GGA-PBEsol run on Ni₃Fe₂Mn (No. 129) finished: lattice parameter a = 3.483 Å, c lattice constant = 10.61 Å, ρ = 8.842 g/cc, mean nearest-neighbor separation = 2.463 Å, separation of the closest pair of atoms = 2.463 Å
r²SCAN run on ZnCd₅S₄Te₂ (No. 25) finished: hole effective mass m_h* harmonically averaged over directions = 0.296 mₑ
SOGGA run on CuAuSr₂ (0 1 0) surface (No. 11), t_film = 8.9 Å finished: work function Φ = 2.76 eV
MACE-MPA-0 (machine-learned potential) run on YK₂O₆I (No. 225) finished: speed of sound (longitudinal, polycrystalline) = 6.710 km s⁻¹, transverse sound velocity v_t of the polycrystalline aggregate = 3.892 km s⁻¹, Debye temperature from elastic wave velocities = 526.1 K
HSE run on V₃NbTa₂N₆ (No. 174), neutral niobium-on-tantalum antisite (site 1 of 2), relative to the pure elements, supercell of 36 atoms (remark: doubtful: it includes the strain energy of another functional's geometry) finished: energy of formation = 0.10 eV
r2SCAN+D3(BJ) run on Zr3TiSeTe7 (P3m1), neutral Ti-on-Te antisite (site 6 of 7), 36-atom cell, from the pure elements finished: energy of formation = 3.77 eV
GGA-PBEsol run on Hf2Ta2WC5 (R-3m), V substituting for W, 1 in 4 finished: electronic DOS in a window of about ±0.4 eV centered on the Fermi energy = 0.292 states/eV per atom
SOGGA run on Zn₂CoMn (1 0 0) surface (No. 139), t_film = 7.3 Å finished: total magnetic moment per atom = 1.18 μ_B/atom
GGA-PBEsol run on Li2HgSiSe4 (I-42m), (100) surface, 11.4 Å film finished: ionization potential = 5.01 eV
GGA-PBEsol run on HgCd₇S₇Se (No. 8), neutral sulfur monovacancy (site 4 of 5), relative to the pure elements, supercell of 32 atoms finished: energy of formation = 2.67 eV
rev-vdW-DF2 run on Pd₂₅Zn₂Ta₉ (No. 8), short dopant–dopant distance finished: electronic DOS in a window of about ±0.4 eV centered on the Fermi energy = 0.456 states/eV per atom
rev-vdW-DF2 run on Cu3Al (P3m1), (11-20) surface, 4.0 Å film finished: electronic DOS in a window of about ±0.2 eV centered on the Fermi energy = 0.492 states/eV per atom
BEEF-vdW run on Sc4InGa3N8 (P3m1), neutral Ga vacancy (site 2 of 3), 48-atom cell, from the pure elements (remark: doubtful: it includes the strain energy of another functional's geometry) finished: energy of formation = 5.96 eV
HISS run on Ni₃PdTiZr₂As₄ (No. 6) finished: theoretical energy gap between occupied and unoccupied states = 0.000 eV
r²SCAN run on Al₂Ti₆N (No. 225), neutral titanium monovacancy, 36 atoms/cell finished: mean outward relaxation of the nearest neighbours around the defect = 0.151 Å, displacement d_max of the most displaced host atom = 0.151 Å
HSE run on HgK₂Cl₄ (0 1 0) surface (No. 12), t_film = 10.4 Å finished: mean nearest-neighbor separation = 2.745 Å, slab thickness between the outermost nuclei = 9.371 Å, separation of the closest pair of atoms = 2.342 Å
GGA-PBEsol run on Cu₂LaP₂ (1 0 0) surface (No. 139), t_film = 5.8 Å finished: work function Φ = 4.00 eV
HSE run on HgTl₂SiSe₄ (No. 121), neutral mercury monovacancy, relative to the pure elements, supercell of 32 atoms (remark: doubtful: it includes the strain energy of another functional's geometry) finished: energy of formation = 2.56 eV
PET-OMat-S (machine-learned potential) run on BiCsSTe (No. 160) (remark: without LO-TO splitting) finished: top zone-centre optical mode = 194 cm⁻¹
HISS run on Cr4AlTe8 (F-43m), neutral Te vacancy (3-fold site), 26-atom cell finished: total spin magnetic moment of the cell = 24.02 μ_B, maximum site-projected spin moment = 3.695 μ_B
GGA-PBEsol run on Sc₂Y₂O (No. 123) finished: electronic DOS in a window of about ±0.4 eV centered on the Fermi energy = 1.100 states/eV per atom
B3LYP run on BaSrTe2 (R-3m) finished: theoretical band gap = 2.86 eV
r2SCAN+D3(BJ) run on NbTe₂ (No. 8) finished: electronic DOS in a window of about ±0.4 eV centered on the Fermi energy = 0.746 states/eV per atom
GGA-PBEsol run on Zn₃MgSi₂O₈ (No. 44), neutral zinc monovacancy (4-fold site), 28 atoms/cell finished: total spin magnetic moment of the cell = 2 μ_B, maximum site-projected spin moment = 0.283 μ_B
HSEsol run on ZrTi3N (Pm-3m), neutral N vacancy, 35-atom cell finished: electronic DOS in a window of about ±0.4 eV centered on the Fermi energy = 0.660 states/eV per atom
r2SCAN+rVV10 run on BiMnCuSe₃ (1 0 0) surface (No. 11), t_film = 15.1 Å (remark: not the ground state) finished: total magnetic moment per atom = 0.83 μ_B/atom
MACE-MPA-0 (machine-learned potential) run on Pd5Au (C2/m), (100) surface, 6.8 Å film finished: E_surf = 1.24 J m-2
HISS run on Sn₂FeSrBa₂O₉ (No. 156) finished: theoretical band gap = 0.00 eV
r²SCAN run on K2RuBr6 (Fm-3m), neutral Ru-on-Br antisite, 36-atom cell finished: electronic DOS in a window of about ±0.4 eV centered on the Fermi energy = 0.326 states/eV per atom, maximum site-projected spin moment = 1.158 μ_B
PET-MAD-S 1.6 (machine-learned potential) run on AlZn₅Ag₄ (No. 123) finished: softest optical mode frequency at q = 0 (negative if unstable) = 29.66 cm⁻¹
PBEsol+DMFT run on Al₂Cu₃Ni₃ (No. 156) finished: highest long-lived on-site d-electron moment in the paramagnetic (PM) phase = 0.335 μ_B, maximum instantaneous local moment of a d shell = 1.029 μ_B
r²SCAN run on Al₂ZnBa (11-20) surface (No. 166), t_film = 4.3 Å finished: mean nearest-neighbor separation = 2.832 Å, slab thickness between the outermost nuclei = 2.492 Å, separation of the closest pair of atoms = 2.553 Å